DFT results

low-density amorphous InGaZnO4 (5.24 g/cm³), hydroxyl's O at an O vacancy holding two H (charge +2) by HSE06 ΔSCF on r2SCAN geometries (remark: a learned potential made the glass; without the cell's charged background, about 0.2 eV higher per unit of positive charge; some sites include a lasting rearrangement of the glass) => mean shift in O 1s core-electron binding energy (ΔCEBE) across 8 sites, measured from the oxygen average in the defect-free film 1.56 eV, lowest O 1s core-level shift among 8 sites, relative to the mean O 1s binding energy of the defect-free film 0.86 eV, O 1s core-level binding energy shift relative to the O average in the defect-free film (maximum over 8 sites) 2.37 eV
a-HfO2 on a-SiO2, O atom (bonded to 1 Si at 1.64 Å and 2 Hf at 2.15 to 2.28 Å; 2.3 Å from the defect's centre; 1.2 Å into the amorphous HfO2 from the interface) at an O vacancy (charge +1; spin moment 1 μB; 2.7 Å into the amorphous HfO2 from the interface) in a stack by HSE06 ΔSCF (remark: atoms' shifts narrowly missed their lab check; one small model of the interface; the mean of any spin-split line; includes a wider rearrangement of the stack) => ΔE_B(O 1s) referenced to the average line position inside the a-HfO2 layer without the defect 1.64 eV
quartz (silicon(IV) oxide) in P3221, pair made of substitutional As on the Si site and substitutional S on the O site, charge +1, atom: O with 1 Si at 1.68 Å and 1 As at 1.69 Å, 1.7 Å from the defect by PBEsol ΔSCF on r2SCAN geometries (remark: such values missed their lab check) => O 1s binding energy shift with respect to the pristine bulk 1.61 eV
fluorinated (-111) face of monoclinic-phase HfO2 carrying 18.3 fluorine atoms per square nanometer, O atom (bonded to C, and to Hf of the surface; accepting an H bond from O) of intact adsorbed hexafluoroacetylacetone (enol), at a coverage of 0.76/nm² by r2SCAN ΔSCF on r2SCAN+rVV10 geometries (remark: not checked against measurements; the surface is metastable, as it has a lower form; a bond of the surface opens) => core-level O 1s binding-energy shift (relative to O bonded to C in gaseous Hhfac) 0.19 eV, initial-state part of the O 1s shift (relative to O bonded to C in gaseous Hhfac) 1.41 eV, final-state (screening) part of the O 1s shift (relative to O bonded to C in gaseous Hhfac) -1.22 eV